Calculated properties

We ran r2SCAN on Lu2IrPd (Amm2, orthorhombic) and found that its crystal density is 13.28 g/cc, its decomposition energy (negative if stable) is 101 meV per atom, its cohesive energy per atom is 5.90 eV per atom and its total DOS at the Fermi energy is 0.58 per eV per atom.

We ran PBEsol on CaYB3C2 (Amm2, orthorhombic) and found that its crystal density is 3.68 g/cc and its total DOS at the Fermi energy is 0.27 per eV per atom.

We ran r2SCAN on TiBeP (P-62m, hexagonal) and found that its crystal density is 4.05 g/cc, its decomposition energy (negative if stable) is 153 meV per atom, its cohesive energy per atom is 4.69 eV per atom and its total DOS at the Fermi energy is 0.58 per eV per atom.

When Re2AlSi (P4/mmm, tetragonal) is calculated with r2SCAN, the crystal density is 13.06 g/cc, the decomposition energy (negative if stable) is 273 meV per atom, the cohesive energy per atom is 5.96 eV per atom and the total DOS at the Fermi energy is 0.64 per eV per atom.

We ran r2SCAN on alpha-tantalum hemicarbide (P-3m1, trigonal) and found that its crystal density is 14.99 g/cc, its decomposition energy (negative if stable) is -126 meV per atom, its cohesive energy per atom is 8.54 eV per atom and its total DOS at the Fermi energy is 0.21 per eV per atom. In the lab, Ta2C (P-3m1) shows a density of 14.9 g/cm³ (X-ray density). In the lab, Ta2C (hexagonal) shows a cohesive energy of 8.58 eV per atom (atomization energy from thermochemical data at 298 K).

When β-boron trioxide (Cmc21, orthorhombic) is calculated with r2SCAN+rVV10, the crystal density is 3.13 g/cc, the decomposition energy (negative if stable) is -1864 meV per atom and the cohesive energy per atom is 6.81 eV per atom. Experiment gives B2O3 (Cmc21) a density of 3.11 g/cm³ (B2O3-II). Experiment gives B2O3 (phase not stated) a cohesive energy of 6.467 eV per atom (heats of formation).

We ran r2SCAN+rVV10 on SrCaTi2O6 (Pmc21) and found that its crystal density is 4.61 g/cc, its decomposition energy (negative if stable) is 14 meV per atom and its cohesive energy per atom is 6.61 eV per atom.

When 3R-zirconium dichloride (R3m, rhombohedral) is calculated with r2SCAN+rVV10, the crystal density is 4.19 g/cc, the decomposition energy (negative if stable) is -108 meV per atom and the cohesive energy per atom is 4.91 eV per atom.

We ran r2SCAN on NaPdH (P4/mmm, tetragonal) and found that its crystal density is 5.21 g/cc, its decomposition energy (negative if stable) is 49 meV per atom and its total DOS at the Fermi energy is 0.13 per eV per atom.

We ran PBEsol on SnNbS2 (P-6m2, hexagonal) and found that its crystal density is 5.60 g/cc and its total DOS at the Fermi energy is 0.28 per eV per atom. Experimentally, SnNbS2 (P63/mmc) has a density of 5.51 g/cm³ (X-ray density, X-ray powder diffraction).

When Sr6HgRe12O48 (P-3, trigonal) is calculated with r2SCAN, the crystal density is 4.86 g/cc, the decomposition energy (negative if stable) is 23 meV per atom and the cohesive energy per atom is 5.70 eV per atom.

We ran r2SCAN on Ba3Ti3O6(BO3)2 (P-62m, hexagonal) and found that its crystal density is 4.99 g/cc, its decomposition energy (negative if stable) is 14 meV per atom and its cohesive energy per atom is 6.55 eV per atom.

We ran r2SCAN on magnesium molybdate (Cmcm, orthorhombic) and found that its crystal density is 3.90 g/cc, its decomposition energy (negative if stable) is 8 meV per atom and its cohesive energy per atom is 5.60 eV per atom.

When CdHfF6 (R-3) is calculated with r2SCAN, the crystal density is 4.99 g/cc, the decomposition energy (negative if stable) is 22 meV per atom and the cohesive energy per atom is 5.05 eV per atom.

When Zn3ScGaO6 (R3m) is calculated with r2SCAN, the crystal density is 5.35 g/cc, the decomposition energy (negative if stable) is 24 meV per atom and the cohesive energy per atom is 4.81 eV per atom.

We ran r2SCAN+rVV10 on Bi2InSe4Cl (C2/m, monoclinic) and found that its crystal density is 7.02 g/cc and its cohesive energy per atom is 3.15 eV per atom.

We ran r2SCAN on LiNpO4 (R-3m, rhombohedral) and found that its crystal density is 7.25 g/cc and its cohesive energy per atom is 5.35 eV per atom.

We ran r2SCAN on SrGaSi (P63/mmc, hexagonal) and found that its crystal density is 4.30 g/cc, its decomposition energy (negative if stable) is -4 meV per atom, its cohesive energy per atom is 3.65 eV per atom and its total DOS at the Fermi energy is 0.34 per eV per atom.

When KMgRhF6 (F-43m, cubic) is calculated with rev-vdW-DF2, the crystal density is 3.67 g/cc and the decomposition energy (negative if stable) is 39 meV per atom.

When BaTa2S4 (P212121, orthorhombic) is calculated with r2SCAN+rVV10, the crystal density is 6.82 g/cc and the cohesive energy per atom is 6.10 eV per atom.

When MgCrHf2N4 (I-4m2, tetragonal) is calculated with r2SCAN, the crystal density is 9.42 g/cc, the decomposition energy (negative if stable) is 33 meV per atom, the cohesive energy per atom is 6.15 eV per atom and the total DOS at the Fermi energy is 0.15 per eV per atom.

When silver trifluoride (P212121, orthorhombic) is calculated with r2SCAN+rVV10, the crystal density is 5.07 g/cc, the decomposition energy (negative if stable) is 13 meV per atom and the cohesive energy per atom is 2.62 eV per atom.

We ran r2SCAN+rVV10 on Li2PtTe (F-43m, cubic) and found that its crystal density is 8.64 g/cc, its cohesive energy per atom is 3.63 eV per atom and its total DOS at the Fermi energy is 0.098 per eV per atom.

When Rh2O3(II)-type aluminum oxide is calculated with PBEsol, the crystal density is 4.04 g/cc. As measured, Al2O3 (phase not stated) has a density of 3.95 g/cm³ (fiber).

We ran r2SCAN on SrPd3Tl2 (P6mm) and found that its crystal density is 10.24 g/cc, its decomposition energy (negative if stable) is -22 meV per atom, its cohesive energy per atom is 3.53 eV per atom and its total DOS at the Fermi energy is 0.23 per eV per atom.

We ran optB86b-vdW on SnO (P213) and found that its crystal density is 6.22 g/cc and its decomposition energy (negative if stable) is 92 meV per atom. When SnO (tetragonal, P4/nmm) is measured, the density is 6.446 g/cm³.

When FeSbSe (P21/c, monoclinic) is calculated with r2SCAN, the crystal density is 7.90 g/cc, the decomposition energy (negative if stable) is 137 meV per atom and the cohesive energy per atom is 3.38 eV per atom. Experiment gives FeSbSe (P21/c) a density of 7.65 g/cm³ (arsenopyrite type, 298 K, X-ray density).

We ran r2SCAN+rVV10 on TlCuSe2 (P-4m2, tetragonal) and found that its crystal density is 6.99 g/cc, its decomposition energy (negative if stable) is 16 meV per atom, its cohesive energy per atom is 3.25 eV per atom and its total DOS at the Fermi energy is 0.08 per eV per atom. Experiment gives TlCuSe2 (chalcopyrite, I-42d) a density of 7.08 g/cm³.

We ran r2SCAN on Hg6(PF6)Te4F3 (P1) and found that its crystal density is 5.50 g/cc, its decomposition energy (negative if stable) is 27 meV per atom and its cohesive energy per atom is 2.62 eV per atom.

We ran r2SCAN on LiCu2TaTe4 (P-42m, tetragonal) and found that its crystal density is 5.87 g/cc, its decomposition energy (negative if stable) is 14 meV per atom and its cohesive energy per atom is 3.78 eV per atom.

We ran r2SCAN on ThPdSn (P-62m, hexagonal) and found that its crystal density is 10.71 g/cc, its decomposition energy (negative if stable) is 126 meV per atom, its cohesive energy per atom is 5.26 eV per atom and its total DOS at the Fermi energy is 0.59 per eV per atom.

When Li3CoF6 (Pna21, orthorhombic) is calculated with r2SCAN+U, the crystal density is 3.26 g/cc and the decomposition energy (negative if stable) is 2 meV per atom.